Calculated properties

compound & space group & case & method & remark & result \\
\hline
diffusion of the interstitial Al along the Σ3 (111)[1-10] symmetric tilt grain boundary in rock-salt TiN & - & - & RPBE & not checked against measurements & migration barrier (along [1-10]) 1.55 eV; migration barrier (along [11-2]) 1.55 eV; migration barrier in the easiest direction minus the bulk's -0.20 eV; migration barrier in the easiest direction minus the bulk's, plus the segregation energy -0.36 eV \\
amorphous oxide of In and Ga in the atomic ratio 3:1 & - & O atom (bonded to 3 In and 1 Ga; to 2 In and 1 Ga without the defect; 3.43 Å from the defect) at interstitial H (charge -1; as a hydroxyl; nearest metals In at 2.6 Å, In at 2.6 Å, In at 3.0 Å, In at 3.0 Å and Ga at 3.2 Å) & r2SCAN & such values missed their lab check; a learned potential made the glass; it may ionize in a larger cell; metals trap two of the electrons, and in HSE06 such forms are almost never as stable as charge +1; includes a lasting rearrangement of the glass & quadrupole coupling C_Q of ¹⁷O -2.48 MHz; field-gradient asymmetry η 0.21 \\
amorphous Ga-Zn oxide (Ga:Zn = 2:1) & - & O atom (bonded to 3 Ga at 1.86 to 1.88 Å) (the 3rd highest in coupling of 3 such), defect-free, quenched sample 8 & HSE06 on r²SCAN geometries & such values missed their lab check; a learned potential made the glass & quadrupole coupling C_Q of ¹⁷O 5.45 MHz \\
clean InP(110) & - & N atom (in C6H18N3Sn; bonded to 2 C and Sn) of reacted Sn(NMe2)4 (split into C6H18N3Sn (on In) and C2H6N (on P)), surface coverage 0.68 nm⁻² & r²SCAN+rVV10 & other products may be lower & shortest bond length N-C 1.44 Å; longest bond length N-C 1.45 Å; bond length N-Sn 2.08 Å; height above the adsorbate-free surface's top heavy atom 4.3 Å \\
Ta2N & P-3m1 & free-standing 0.81 nm diameter [2-1-10] nanowire, 12 atoms per repeat, as Ta8N4, 300 K, current along the wire & r2SCAN & not checked against measurements; magnetic here, unlike the bulk, perhaps spuriously & ballistic conductance 2.29 G₀; ballistic conductance per cross-sectional area 0.340 ×10¹⁵ S/m²; ratio to the bulk's ballistic conductance per area 0.483; ratio to the bulk's conductivity (at the same constant relaxation time) 0.178; share of the ballistic conductance in the better-conducting spin channel 50 % \\
α-cristobalite SiO2(101) with 4.9 single silanols per nm² & - & Cl atom (in C6H18ClInSbSi2; bonded to In; accepting an H bond from O) of the adsorbed product of the step O-InCl2* + Sb(SiMe3)3 → O-InCl(Sb(SiMe3)2)* + SiMe3Cl (earlier: InCl3 monomer binds at O-H and loses Cl as HCl), coverage 0.61 per nm² & PBEsol ΔSCF on r²SCAN+rVV10 geometries & its lab check passed, but had no case like this; the product may have lower forms; less sure, as electrons probably drifted into a level that the hole pulls down & core-level Cl 2p3/2 binding energy (from the vacuum level of the adsorbate-free surface, calibrated to one measured line) 204.42 eV \\
F-covered AlN(0001), 3 F per 4 top-layer Al & - & etch step *AlF + HF(g) → *AlF-F + H (on 1 N) (HF splitting its H-F bond), at a site with one Al that starts bonded to F at 1.67, N at 1.91, N at 1.93 and N at 1.93 Å, 1.00 nm² cell & RPBE//r²SCAN+rVV10 & not checked against measurements; a higher saddle may lie on the way; the polar slab has an unscreened field; the saddle covers only a later part of the step & activation barrier (from the adsorbed state) 1.34 eV; transition-state energy (relative to the separated reactants) 0.50 eV \\
amorphous oxide of In and Zn in the atomic ratio 1:1 & - & Zn atom (bonded to 4 O; 3.69 Å from the defect) at an O vacancy with one H 2.2 Å away (charge -1; as H on metal; the missing O was bonded to 2 In and 1 Zn; the metals nearest to the vacant site are In at 1.6 Å, In at 1.8 Å, Zn at 2.3 Å, In at 3.2 Å and In at 3.3 Å) & HSE06 on r²SCAN geometries & such values missed their lab check; a learned potential made the glass; the structure isn't a minimum in HSE06; it may ionize in a larger cell; metals trap two of the electrons, and in HSE06 such forms are almost never as stable as charge +1 & quadrupole coupling C_Q of ⁶⁷Zn -21.0 MHz \\
amorphous SiOCN with 11% H (modelled as Si40O40N18C10H14) & - & reaction Si-C + H2S → Si-SH + H-C of one molecule with one Si-C bond, at one 1.98 Å bond picked for a low transition state and for a low product, with the attacked Si bonded to 2 O, 1 N and 1 C, and the leaving C to 2 H and 2 Si at angles of 97°, 109° and 140° to the bond, with the molecule beside it, before it reacts & r²SCAN+rVV10 & the glass is a bond-switching model & distance from the attacked Si to the leaving C 1.97 Å; distance from the attacked Si to the molecule's S 3.59 Å; distance from the molecule's S to the transferred H 1.34 Å; distance from the leaving C to the transferred H 3.56 Å \\
free-standing GeO$_2$(110) thin film (rutile, P42/mnm, 6 cation layers) & - & p(2×1), clean surfaces, 2 substitutional La at Ge sites with 1 O vacancy per 36 Å² cell, dopants in the surface cation layer & r²SCAN+rVV10 & not checked against measurements & solution energy (taking up hexagonal La2O3 and giving off rutile GeO2) -0.284 eV per La; change on doping in the vacuum-level step (face near the dopants minus far face) -3.55 eV \\
ferroelectric orthorhombic ZrO$_2$ (space group Pca21) with 3.12% of the anion sites occupied by N and 3.12% by Cl & - & Zr$_{32}$O$_{60}$N$_2$Cl$_2$ cell at zero stress, most favorable ferroelectric switching path found without constraints in 32 formula units & r²SCAN+rVV10 & - & volume per cation site (at the transition state) 34.29 Å³; calculated band gap (at the transition state) 3.9 eV \\
Ni$_2$Al$_3$ & #164 & freestanding (10$\bar{1}$0) thin film (t = 1.8 nm), 16-atomic-layer slab with two Al-terminated surfaces & PBEsol on rescaled r²SCAN geometries & this method missed its lab check on elements' work functions & work function 4.01 eV \\
ruthenium aluminide & #221 & Zr on the Ru site & optB86b-vdW on r²SCAN geometries & not checked against measurements & solution energy (against bulk Zr and bulk Ru) 0.40 eV \\
monoclinic HfO2 & P21/c & Ba on Hf's site next to a vacancy of O, charge -3, spin 1/2, on the O site with 3 Hf at a mean 2.08 Å, about C1 symmetry, nucleus: Hf with 7 O at 2.11 to 2.24 Å, 3.23 Å from the atom with the most spin & r²SCAN on HSE06 geometries & hardly checked against measurements for such a metal; the orbital term is left out, and may be large; the isotropic part lacks core polarization & isotropic ¹⁷⁷Hf hyperfine coupling a -12.3 MHz; axial ¹⁷⁷Hf hyperfine coupling b (A∥ = a + 2b) 3.87 MHz \\
gas-phase electron-impact dissociative ionization of Y(iPr)Cl$_2$ to YCl$_2$ + iPr⁺ + 2 e⁻ & - & - & CCSD(T)//ωB97X-D3(BJ) & not checked against measurements & thermochemical threshold energy at 0 K 10.07 eV \\
hydroxylated rutile SnO2(110), with 4.7 terminal OH and 4.7 bridging OH per nm² & - & reaction O-H* + AlMe3 → O-AlMe2* + CH4 (first ligand exchange), 1.29 nm² cell & r²SCAN+rVV10 & this method missed its lab check on barriers; other bonds change too; sensitive to the slab's thickness & activation barrier (from the adsorbed state) 0.10 eV; transition-state energy (relative to the separated reactants) -1.25 eV; reverse barrier (from the adsorbed products) 1.95 eV; overall barrier (largest rise from any state to a later one, desorption included) 0.20 eV \\
the gas-phase dissociative ionization e⁻ + ZrCl(NMe2)2 → ZrCl(NMe2) + NMe2⁺ (rearranged) + 2 e⁻ & - & - & ωB97M-V//ωB97X-D3(BJ) & not checked against measurements; a ground state's spin is unsure & thermochemical threshold energy at 0 K 9.79 eV \\
dissociation of adsorbed CH$_2$NH into CH$_2$N* and H* on Al-terminated NiAl(100) & - & - & optB88-vdW//rev-vdW-DF2 & the same calculation in rev-vdW-DF2 missed its lab check & activation barrier from the adsorbed reactant 1.82 eV; energy of the transition state relative to the gas-phase reactant -1.07 eV \\
wurtzite gallium(III) nitride & - & vacant N site next to Mn on the Ga site, μ$_{tot}$(q = +2) = 3 μB, μ$_{tot}$(q = +1) = 4 μB & r2SCAN & such energies were too low in their lab check & vertical emission energy if radiative (electron capture at charge +2) 1.42 eV; vertical photoionization energy (hole release from charge +2) 0.95 eV \\
alpha-Al2O3 & R-3c & Si on Al's site, net spin 1 μB at charge 0 and 0 μB at charge -1, in a metastable form at charge 0 & DD-r²SCAN & it has rearranged away from the named sites; one charge is never the lowest (negative U) & mass-weighted displacement ΔQ between the charge states (0/-1) 1.91 amu^½ Å; largest displacement of an atom between the charge states (0/-1) 0.18 Å \\
gas-phase insertion reaction of SiHCl with TiF$_4$ giving Ti(SiHClF)F$_3$ & - & - & ωB97M-V//ωB97X-D3(BJ) & this method missed its lab check on transition metals' reaction enthalpies & reaction enthalpy at 298 K -117.7 kJ/mol; Gibbs energy of reaction at 100 °C and 1 bar -66.1 kJ/mol; Gibbs energy of reaction at 200 °C and 1 bar -51.1 kJ/mol; Gibbs energy of reaction at 300 °C and 1 bar -36.1 kJ/mol; Gibbs energy of reaction at 400 °C and 1 bar -21.1 kJ/mol \\
amorphous In-Ga-Zn oxide (In:Ga:Zn = 2:1:2) & - & Ga atom (bonded to 5 O; 3.40 Å from the defect) at an O vacancy holding one H (charge -1; as H on metal; the missing O was bonded to 2 In and 2 Zn; nearest metals In at 2.0 Å, Zn at 2.0 Å, In at 2.1 Å, Zn at 2.3 Å and Ga at 3.4 Å) & LAK on r²SCAN geometries & such values missed their lab check; a learned potential made the glass; it may ionize in a larger cell; metals trap two of the electrons, and in HSE06 such forms are almost never as stable as charge +1 & quadrupole coupling C_Q of ⁷¹Ga -15.0 MHz \\
oxygen interstitial near the heterointerface of an amorphous Al$_2$O$_3$ film on amorphous SiO$_2$ & - & 5.5 Å into the amorphous SiO2 from interface 1, bonded to 2 Si at charge +1, bonded to 2 Si at charge -2, Fermi level at the VBM of amorphous Al2O3, against O2 molecules & HSE06 & one site in one model; includes a wider rearrangement of the stack; the defect moves or rebonds away from this site; not converged with the cell's size; its depth differs with its charge; not checked against measurements & formation energy (charge -2) 4.13 eV \\
MgZnSe2 & P-4m2 & vanadium (V, which isn't a vacancy) on Zn's site, an ordered alloy, with the pure elements as reservoirs & r²SCAN+rVV10 with HSE06 band edges & not checked against measurements & formation energy with Fermi level in mid gap 0.50 eV; most stable charge with Fermi level in mid gap 1 e \\